Computed values

- In-Ga-O in the amorphous phase (In:Ga at. ratio 1:5), O atom (neighbours Ga at 1.88 Å (which has 4 O), Ga at 1.90 Å (4 O), Ga at 1.93 Å (4 O); 3.81 Å from the defect) at an O vacancy (charge +2; the missing O was bonded to 3 Ga; nearest metals Ga at 1.7 Å, Ga at 2.1 Å, Ga at 2.2 Å, Ga at 2.5 Å and Ga at 3.3 Å): LAK ΔSCF on r2SCAN geometries (remark: not checked against measurements; a learned potential made the glass; without the cell's charged background, about 0.2 eV higher per unit of positive charge) core-level O 1s binding-energy shift (relative to its element's mean in the defect-free film) 0.80 eV
- O_3≡Si• defect near the SiO2/Si(001) interface (model 4), 3.8 Å into the amorphous SiO2 from interface 1, total charge +1, reaction: Si-H + H on an anion → bare Si + H2: r2SCAN (remark: one path at one site in one model; the bonds that change differ from those named; the same calculation in HSE06 missed its lab check) energy of the transition state relative to the neutral dangling bond alone, H2 in the gas and a hole at the valence edge of Si -0.13 eV, energy of the final state relative to the neutral dangling bond alone, H2 in the gas and a hole at the valence edge of Si -0.91 eV
- rock-salt magnesium monoxide, Ga replacing Mg complexed with Na replacing Mg, charge 0, atom: Ga with 6 O at 2.00 to 2.07 Å, part of the defect: r2SCAN Bader charge of Ga (ground state) 1.91 e
- pristine monoclinic HfO2(-111), C atom (bonded to 3 F and C) of intact adsorbed CF3COOH, coverage 0.76 per nm²: HSE06 ΔSCF on r2SCAN+rVV10 geometries (remark: its lab check passed, but had no case like this; at best metastable, as a reacted form is lower; a bond of the surface opens) core-level C 1s binding energy (from the vacuum level of the adsorbate-free surface, calibrated to one measured line) 297.28 eV
- short-circuited TiN(111)/Al0.67Sc0.33N(0001)/TiN(111) capacitor with a wurtzite film and Ti-terminated electrodes, 8 cation planes thick, ordered alloy with zigzag chains of the rarer cation, rock-salt TiN strained to fit the film, single domain, with 1/3 O added for each outermost cation at its top interface, polarized away from the top interface, planes counted from the interface that the polarization points away from: r2SCAN+rVV10 (remark: not checked against measurements; the electrode is strained by up to 5.6%; an interface reacted) density of states at the Fermi level in cation plane 7 0.0078 per eV per cation, density of states at the Fermi level in cation plane 8 0.027 per eV per cation
- first activated complex formed as NH3 breaks the Si–N bond of Si(NHSiH3)3–NH2 (a cluster mimicking silicon nitride) in aqueous medium, 3 further explicit waters, etchant at 1 mol/L, associative path; at this point: Si-O forms and H transfer: B3LYP-D4/C-PCM Si-N distance (bond to the leaving group) 1.765 Å, magnitude of the imaginary frequency 836 cm-1, Si-O distance (forming bond) 2.117 Å, angle between the forming bond and the bond to the leaving group 85 degrees
- clean GaN(10-10) surface, Mo atom (bonded to 6 F, and to N of the surface) of intact adsorbed MoF6, coverage 1.01 per nm²: r2SCAN ΔSCF on r2SCAN+rVV10 geometries (remark: not checked against measurements; less sure, as electrons probably drifted into a level that the hole pulls down; less sure for a transition metal in a compound) core-level Mo 3d5/2 binding-energy shift (relative to Mo bonded to 6 F in gaseous MoF6) -5.70 eV, final-state (screening) part of the Mo 3d5/2 shift (relative to Mo bonded to 6 F in gaseous MoF6) -3.61 eV
- gaseous Si(O)H, name: hydridooxosilicon: G0W0@ωB97X-D3(BJ)//ωB97X-D3(BJ) (remark: not checked against measurements) binding energy of occupied level 7 (counted from the highest, with levels of like energy grouped) 16.4 eV, binding energy of occupied level 8 (counted from the highest, with levels of like energy grouped) 17.3 eV, binding energy of occupied level 9 (counted from the highest, with levels of like energy grouped) 29.0 eV
- amorphous-phase GeSe, reaction Ge-Ge + H2 → Ge-H + H-Ge of one molecule with one Ge-Ge bond, at one 2.5 Å bond picked for a low product, with the attacked Ge bonded to 3 Se and 1 Ge, and the leaving Ge to 4 Ge at angles of 82°, 107° and 112° to the bond: PBE0-D3(BJ) on r2SCAN+rVV10 geometries (remark: not checked against measurements; a learned potential made the glass) energy of the molecule beside the bond before it reacts (relative to the free gas and the empty glass) 0.30 eV
- OH-terminated α-cristobalite SiO2(101) with 4.9 single Si-OH groups per nm², band of the Mo-O stretch of O bonded to Mo and Si (mixed with the Si-O stretch of O bonded to Mo and Si; one mode per cell) at the reacting site before the step O-MoCl4* + N2H4 → O-MoCl3(NHNH2)* + HCl (earlier: MoCl5 binds at O-H and loses Cl as HCl), 1.6 nm² cell: PBEsol mean length of the stretching bonds 1.792 Å
- Si [Fd-3m], Pd on Si's site at the perfect screw dislocation, Burgers vector 1/2⟨110⟩, line along ⟨110⟩, core structure: glide set, reconstructed with a double period, one defect per 15.4 Å of line: r2SCAN (remark: this method missed its lab check) binding energy to the dislocation (positive if they attract, Fermi level 0.21 eV above the valence band) 1.68 eV, binding energy to the dislocation (positive if they attract, Fermi level 0.57 eV above the valence band) 1.71 eV
- CuAl2 (copper dialuminide) [I4/mcm], unsupported 0.75-nm-thick nanosheet with (101) faces, made, 12 atomic layers, both faces Al-terminated and cut 0.34 Å above the next Cu layer, with 4.3 F atoms/nm² adsorbed in an ordered layer on the top face, 300 K, current along [1-1-1], by projection on atomic spheres: r2SCAN share of the ballistic conductance (layer 12 from the top, Al) 7.8 %
- zinc-blende ZnTe, Cl replacing Te, in its lowest form at each charge: HSE06 (remark: not checked against measurements) change in formation energy at a hydrostatic volume change of -1.5% (charge +1, Fermi level at the valence band top) 14 meV, change in formation energy at a hydrostatic volume change of +1.5% (charge +1, Fermi level at the valence band top) -18 meV, change in formation energy at -2% biaxial strain in the (001) plane in the most favourable orientation (charge +1, Fermi level at the valence band top) 64 meV, change in formation energy at +2% biaxial strain in the (001) plane in the most favourable orientation (charge +1, Fermi level at the valence band top) 62 meV, change in formation energy at -1% strain under uniaxial stress along [110] in the most favourable orientation (charge +1, Fermi level at the valence band top) 41 meV, change in formation energy at +1% strain under uniaxial stress along [110] in the most favourable orientation (charge +1, Fermi level at the valence band top) 7 meV
- cubic strontium titanium oxide, Er replacing Sr: r2SCAN with HSE06 band edges + a hydrogenic model with r2SCAN's band mass (remark: the host's gap is unsure; this method missed its lab check; 4f levels left out) transition level above valence band (+1/0) 3.33 eV, transition level below conduction band (+1/0) 0.00 eV
- NbSi2 (niobium disilicide) [P6222], vacancy-mediated migration of Cu, on Si's site, paired with a vacancy of Si: optB86b-vdW on r2SCAN geometries (remark: not checked against measurements) solute-vacancy binding energy (positive if they attract) -0.10 eV
- AlTi2N [P63/mmc], interstitial Ge (Ge_i) diffusion: RPBE on r2SCAN geometries (remark: not checked against measurements) migration barrier (within the (001) plane) 0.13 eV, upper bound on the migration barrier (in all three dimensions) 6.50 eV, solution energy at the highest saddle (against bulk Ge) 1.99 eV